First-principles data

Compound; Symmetry; Case; Method; Remark; Result
complex of one oxygen vacancy and 2 hydrogen atoms near the m-HfO2(001)/a-SiO2 interface; -; 6.2 Å deep in a-SiO2, measured from interface 1; r2SCAN; "one site in one model; the passivant doesn't stay bonded at the defect; includes a wider rearrangement of the stack; an unsure charge correction; the same calculation in HSE06 missed its lab check"; (+4/0) charge transition level above the VBM of monoclinic HfO2 2.27 eV
zinc-blende GaSb; F-43m; Zn on Ga's site, in its lowest form at each charge; HSE06; not checked against measurements; "relaxation volume in charge state -1 with the Fermi level at the valence band maximum -2.0 Å^3; V_rel (q = -1, EF = CBM) -26.5 Å^3; strain derivative of the defect formation energy, dE_f/dε, for biaxial tension in the (001) plane, q = -1, EF at the VBM 8 meV/%; strain derivative of the defect formation energy under uniaxial tension along [110], charge state -1, Fermi level at the VBM 4 meV/%"
Ga-Zn-O in the amorphous phase (Ga:Zn at. ratio 2:1); -; Zn atom (bonded to 4 O at 1.88 to 2.37 Å), defect-free quenched configuration #5; r2SCAN; "such values missed their lab check; a learned potential made the glass"; "⁶⁷Zn quadrupole coupling constant (C_Q) 38.7 MHz; EFG asymmetry parameter η 0.37"
decomposition of chemisorbed or physisorbed CHN(CH)CH2CHN to surface-bound CHN(CH)CHCHN and H on Co/Si-terminated CoSi2(110); -; -; harmonic transition-state theory on RPBE//rev-vdW-DF2; -; "lg(k_fwd/s⁻¹) at 200 °C 6.1; lg(k_fwd/s⁻¹) at 300 °C 7.4; lg(k_fwd/s⁻¹) at 400 °C 8.3; lg(k_rev/s⁻¹) at 300 °C, site-normalised, unit coverages 6.0"
MgO; Fm-3m; Ga on Mg's site next to a vacancy of Mg, charge +2, spin 3/2, about C2v symmetry, nucleus: Mg with 6 O at 2.00 to 2.23 Å, 2.23 Å from the atom with the most spin, mean of 2 alike; HSE06; the isotropic part lacks core polarization; "A_iso(²⁵Mg) 1.86 MHz; ²⁵Mg axial hyperfine parameter b (A∥ = a + 2b) -0.27 MHz"
clean In0.5Ga0.5As(110); -; "surface Ga atom (bonded to 3 As, and to As of the adsorbate; 0.6 Å below the adsorbate-free surface's top heavy atom) beside intact adsorbed AsH3, surface concentration Γ = 0.69 nm⁻²"; PBEsol ΔSCF on r²SCAN+rVV10 geometries; "its lab check passed, but had no case like this; the alloy is an ordered stand-in; its calibration, in a metal, may not carry over"; Ga 2p3/2 core-level binding energy (CLBE, from the surface's pre-adsorption vacuum level, aligned to one measured peak) 1121.74 eV
a-InGaZnO4 cooled at a rate of 3 × 10¹² K/s; -; "O atom (bonded to 2 In and 2 Zn; 3.15 Å from the defect) at an O vacancy (charge +2; the missing O was bonded to 1 In and 1 Ga; nearest metals In at 2.3 Å, Zn at 2.9 Å, Ga at 3.1 Å, In at 3.2 Å and In at 3.3 Å)"; HSE06 on r²SCAN geometries; "such values missed their lab check; a learned potential made the glass; includes a lasting rearrangement of the glass"; ¹⁷O quadrupolar coupling constant C_Q -2.35 MHz
hydroxylated (001) surface of anatase TiO2 with 4.7 terminal OH groups per nm²; -; O atom (bonded to Mo) of intact adsorbed MoO2Cl2, surface concentration Γ = 0.78 nm⁻²; r²SCAN on r²SCAN+rVV10 geometries; the real surface's full reconstruction is left out; "ground-state Bader charge of O -0.77 e; atoms-in-molecules (AIM) charge on O with the core vacancy present and its charge counted -0.51 e; adsorbate's uptake of Bader electrons in response to core ionisation (overstates the charge transfer) 0.31"